With GGA-PBEsol, we obtain for phosphorus at the silicon position (PSi) (site 1 of 15) in GeSi15 (space group P3m1) (1 in 45) (remark: doubtful) a net spin magnetic moment per cell of 0.321 μB and a largest local magnetic moment (spin contribution) of 0.017 μB.
Calculations on neutral lithium in an interstitial position (Li_i) in α-PbO (space group P4/nmm) (32-atom cell) with rev-vdW-DF2 (remark: doubtful: the moment doesn't fit the electron count, so bands are partly filled on this k-mesh) yield a net spin magnetic moment per cell of 0.831 μB and a largest local magnetic moment (spin contribution) of 0.039 μB.